Simulation summary

* C vacancy near the interface of SiO2 on 4H-SiC(1-100), 4-fold Si-coordinated site in 4H-SiC, 5.6 Å away from interface 1: HSE (remark: one site in one model; a metastable level; this method missed its lab check) optical charge-transition level from charge 0 to -1, relative to the 4H-SiC VBM 3.20 eV, reorganisation energy released in charge state -1 after vertical charge transition from 0 0.54 eV, optical charge-transition level from charge -1 to 0, relative to the 4H-SiC VBM 1.98 eV, reorganisation energy released in charge state 0 after vertical charge transition from -1 0.67 eV, total mass-weighted displacement, 0/-1 3.0 amu^½ Å
* F_O defect in a-Ga-Zn-O (Ga/Zn = 1/2), where the host O had bonds of 1.92 Å to Ga and 1.96, 1.99 and 2.09 Å to Zn, Fermi level at the bottom of the conduction band, with respect to 1/2 F2 and 1/2 O2: r²SCAN (remark: a learned potential made the glass; not checked against measurements; one site in one model; the ion has left its site, so it's more like an interstitial near a neutral vacancy; includes a lasting rearrangement of the glass) E_f (q = -1) -0.24 eV
* Al(iBu)3 adsorbed on α-cristobalite SiO2(101) with 4.9 single silanols per nm², coverage 0.61 per nm², intact: HSE06-D3//r2SCAN+rVV10 (remark: the same calculation in r2SCAN+rVV10 missed its lab check) adsorption energy, negative when adsorption is favourable -1.51 eV
* gas-phase dissociative ionization e⁻ + Nb(NtBu)Br2 → NbBr2 + NtBu⁺ (rearranged) + 2 e⁻: ωB97M-V//ωB97X-D3(BJ) (remark: not checked against measurements) thermochemical threshold at 0 K 11.30 eV
* Ru (10-10), bare, MoO2Cl2 adsorbed, supercell area of 0.92 nm²: r2SCAN+rVV10 (remark: r2SCAN+rVV10's magnetism here may be an artefact) shortest adsorbate–surface Mo–Ru distance (Mo of the adsorbate, Ru of the surface) 2.55 Å, shortest adsorbate–surface O–Ru distance (O of the adsorbate, Ru of the surface) 1.99 Å, shortest adsorbate–surface Cl–Ru distance (Cl of the adsorbate, Ru of the surface) 2.49 Å, max. Δd/d0 of the molecule's Mo-Cl bonds on adsorption 15 %, Bader charge of the adsorbate -1.48 e
* gaseous FeCl(CO)4, name: tetracarbonylchloroiron: ωB97M-V//ωB97X-D3(BJ) negative-ion energy change on relaxing from the neutral's geometry -0.73 eV
* Zn-doped wurtzite Al0.75Sc0.25N with 12.5% cation substitution and compensating N vacancies on 4.17% of N sites, zero stress, one Al30Sc12Zn6N46 special quasirandom structure (SQS): r2SCAN+rVV10 (remark: not checked against measurements) unit-cell edge length a 3.257 Å, cell parameter c 4.998 Å
* Si(001)-(2×1)-H surface with the in-plane lattice strained +1.5% from its unstrained value, reaction GeH4(g) + H* → GeH3* + H2(g) (exchange with a surface group; the molecule's Ge atom gives one of its own H atoms to the leaving group, and takes the surface's) at a surface Si atom, surface supercell of 2.44 nm²: HSE06-D3(BJ)//r2SCAN+rVV10 (remark: not checked against measurements) adsorption energy prior to reaction, negative for binding -0.31 eV, overall reaction energy, from separated reactants to separated products -0.41 eV, reaction energy from separated reactants to adsorbed products, before desorption -0.45 eV, product desorption energy 0.05 eV
* gaseous SiMe3(hfac), hfac: hexafluoroacetylacetonato: PBE0-D3(BJ) Si-C internuclear separation (center-ligand) 1.857 Å, shortest Si-O bond length (center to ligand) 1.706 Å, maximum Si-O distance between the central atom and its ligands 3.239 Å, IAO charge on the central Si 1.39 e, net Bader charge on the Si center 2.95 e
* model native oxide of Cu: Cu2O(100), bridging OH coverage 5.6 per nm², tetrakis(dimethylamido)hafnium adsorbed on a full inhibitor layer of aniline (bound by aniline + OH* → C6H6N* + H2O; 4.2 per nm²), less one molecule per cell,, supercell area of 1.43 nm²: HSE06-D3(BJ)//r2SCAN+rVV10 (remark: not checked against measurements) molecular adsorption energy (negative if bound) -1.01 eV
* B-substituted wurtzite Al0.67Sc0.33N (4.17% cation-site substitution), zero stress, one Al30Sc16B2N48 special quasirandom structure (SQS): r2SCAN+rVV10 (remark: this method missed its lab check) k_t² 23.0 %
* gas-phase ion-pair dissociation e⁻ + SbBr2 → SbBr⁺ + Br⁻ + e⁻: CCSD(T)//ωB97X-D3(BJ) (remark: not checked against measurements) thermochemical threshold at 0 K 7.54 eV
* dissociation of gas-phase SbCl3(OH2) on electron capture into neutral Cl and a loose fragment complex of overall formula SbCl2(OH2)⁻: B2GP-PLYP-D3(BJ)//ωB97X-D3(BJ) (remark: not checked against measurements; a ground state's spin is unsure) thermochemical threshold at 0 K 1.37 eV
* β-Ga2O3 (space group C2/m), Fe_Ga–H_i complex, charge +1, spin 5/2, on the Ga site with 6 O at a mean 2.00 Å, about Cs symmetry, nucleus: O with 1 H at 1.05 Å, 2 Ga at 1.93 Å and 1 Fe at 2.16 Å, 2.16 Å from the atom with the most spin: HSE ¹⁷O Fermi contact term -9.72 MHz, ¹⁷O anisotropic HFCC A_aniso (A∥ = A_iso + 2A_aniso) -2.12 MHz, quadrupolar coupling constant χ of oxygen-17 2.01 MHz, quadrupolar asymmetry parameter ηQ 0.84, Voronoi spin population of the atom 0.048 electrons, s contribution to the site's PAW-sphere spin magnetisation 0.006 electrons
* the gas-phase dissociation RuMeCl2 → RuCl2 + CH3: ωB97M-V//ωB97X-D3(BJ) (remark: not checked against measurements) bond strength (BDE, 0 K) 1.84 eV
* fluorosilicate glass (SiOF) with 7% F (modelled as Si36F8O68), one triplet O2 molecule, at one cell's bottleneck, in a ring of 9 Si and 9 O atoms, centred 1.72 Å from the nearest atom of the undisturbed glass, closest contact O to F 2.45 Å: PBE0-D3(BJ) on r2SCAN+rVV10 geometries (remark: not checked against measurements; the glass is a bond-switching model; the search can miss sites where the gas takes an electron or reacts) bottleneck energy of the easiest permeation path through the glass, relative to the permeant in vacuum 0.89 eV, bottleneck energy of the easiest diffusion path through the glass, relative to the most stable site 1.10 eV